First-principles data

crystal & space group & case & functional & remark & calculated optical gap E$_{opt}$ [eV] & experiment \\
\hline
Rb4Ge(P2S6)2 & C2/c & on the r2SCAN+rVV10 structure & r2SCAN+rVV10 with independent particles and HSE06's gap, where absorption reaches 1 per μm & - & 3.32 & Rb4Ge(P2S6)2 (monoclinic): band gap 3.0 eV \\
AuITe & No. 14 & using the r2SCAN-rVV10 relaxed structure & r2SCAN+rVV10 with independent particles and HSE06's gap, where absorption reaches 1 per μm & by direct transitions alone, 0.07 eV above the indirect gap & 1.46 & optical gap 0.9 eV (approximate value, spectral reflectance) \\
orthorhombic tin selenide & No. 62 & using the r2SCAN-rVV10 relaxed structure & r2SCAN+rVV10 with independent particles and HSE06's gap, where absorption reaches 1 per μm & by direct transitions alone, 0.37 eV above the indirect gap & 1.41 & band gap 0.9 eV (approximate) \\
perovskite KCoF3 & Pm-3m & on the r2SCAN+U structure & r2SCAN+U with independent particles and HSE06's gap, where absorption reaches 1 per μm & - & 6.21 & - \\